Computed values

triclinic Na4Zn2SnGeO8 (P-1) by PBE (remark: doubtful) -> harmonic average of the effective mass of holes over crystal directions 2.056 m₀